GGA-PBEsol run on NaBa3Ta2O9 (P-3m1), neutral O-site vacancy (next to 1 Ta), 45-atom cell, chemical potentials of the pure elements finished: formation energy E_f = -0.9 eV
PET-OMAD-S (machine-learned potential) run on LaRu2Ga2B (P4/mmm), neutral Ga-site vacancy, 24-atom cell, chemical potentials of the pure elements finished: formation energy E_f = 2.2 eV
r²SCAN run on Ti6TaAlC4 (P-6m2), neutral Ti-site vacancy (site 2 of 3), 48-atom cell, chemical potentials of the pure elements finished: formation energy E_f = 5.2 eV
r²SCAN run on MgPb3Sn2Te6 (P-1), neutral antisite Sn on the Te sublattice (next to 2 Mg, 3 Pb and 1 Sn), 36-atom cell, chemical potentials of the pure elements finished: formation energy E_f = 2.4 eV
r2SCAN+SOC run on Y2Pt3CuGe4 (P-4m2), neutral Y-site vacancy, 30-atom cell, chemical potentials of the pure elements finished: formation energy E_f = 4.4 eV
r2SCAN+rVV10 run on Fr2NiCl6 (Fm-3m), neutral Cu in an interstitial position, 36-atom cell, chemical potentials of the pure elements (remark: doubtful) finished: formation energy E_f = -1.7 eV
BEEF-vdW run on CsCl-type ScIr, neutral Ir-site vacancy, iridium-rich, 32 atoms/cell finished: formation energy E_f = 2.1 eV
PET-OMAD-S (machine-learned potential) run on GeSi4C5 (C2), neutral C vacancy (site 3 of 3), 40-atom cell, from the pure elements finished: formation energy E_f = 2.5 eV
GGA-PBEsol run on Ba3Zn4Ge2 (C2/m), neutral Ba-site vacancy (site 2 of 2), 27-atom cell, chemical potentials of the pure elements finished: formation energy E_f = 2.8 eV
TM run on MgZrAu6 (C2/m), neutral antisite Au on the Zr sublattice, 32-atom cell, chemical potentials of the pure elements (remark: doubtful: it includes the strain energy of another functional's geometry) finished: formation energy E_f = 2.1 eV
r²SCAN run on BaUSi2O8 (Cmcm), neutral O vacancy (site 3 of 5), 24-atom cell, from the pure elements (remark: doubtful: it includes the strain energy of another functional's geometry) finished: formation energy E_f = 3.4 eV
HSE run on TaTi2C2Si (P-3m1), neutral native C interstitial, 48-atom cell, chemical potentials of the pure elements (remark: doubtful: it includes the strain energy of another functional's geometry) finished: formation energy E_f = 0.6 eV
SevenNet-l3i5 (machine-learned potential) run on Ba5Au2Ga (I4/mcm), neutral Ba-site vacancy (8-fold site), 32-atom cell, chemical potentials of the pure elements finished: formation energy E_f = 0.7 eV
r²SCAN run on FeCoNiAl (F-43m), neutral Co-on-Al antisite, 32-atom cell, from the pure elements finished: formation energy E_f = 1.4 eV
r²SCAN run on HfFe5 (F-43m), neutral C in an interstitial position, iron-rich, 24 atoms/cell finished: formation energy E_f = 1.2 eV
r2SCAN+SOC run on ordered Si0.5Ge0.125Sn0.375 (Cmm2), neutral Si-site vacancy (next to 1 Ge, 2 Si and 1 Sn), 32-atom cell, chemical potentials of the pure elements finished: formation energy E_f = 1.5 eV
TM run on Pt5AgSi (P4/mmm), neutral Si-site vacancy, 28-atom cell, chemical potentials of the pure elements (remark: doubtful: it includes the strain energy of another functional's geometry) finished: formation energy E_f = 4.2 eV
HSE run on CaLaRh4In2 (P-6m2), neutral Ca-site vacancy, 32-atom cell, chemical potentials of the pure elements (remark: doubtful: it includes the strain energy of another functional's geometry) finished: formation energy E_f = 4.1 eV
PET-OMAD-S (machine-learned potential) run on Ca4Ga2Al (R-3m), neutral native Ga interstitial, 28-atom cell, chemical potentials of the pure elements finished: formation energy E_f = -1.0 eV
HSE run on Sr2AgCu3As4 (P-4m2), neutral As vacancy (site 2 of 3), 30-atom cell, from the pure elements (remark: doubtful: it includes the strain energy of another functional's geometry) finished: formation energy E_f = 0.4 eV
r2SCAN+rVV10 run on MgCd2Se3 (Cm), neutral Se-site vacancy (site 6 of 6), 24-atom cell, chemical potentials of the pure elements finished: formation energy E_f = 3.2 eV
GGA-PBEsol run on GaBP2 (Pm), neutral antisite Ga on the B sublattice (site 1 of 3), 24-atom cell, chemical potentials of the pure elements finished: formation energy E_f = -0.5 eV
BEEF-vdW run on Sc2Rh5ZnB2 (P4/mbm), neutral antisite Rh on the Zn sublattice, 40-atom cell, chemical potentials of the pure elements (remark: doubtful: it includes the strain energy of another functional's geometry) finished: formation energy E_f = 1.9 eV
r2SCAN+D3(BJ)-ATM run on Ca2AlGeP (P21/m), neutral Al vacancy, 30-atom cell, from the pure elements finished: formation energy E_f = 2.1 eV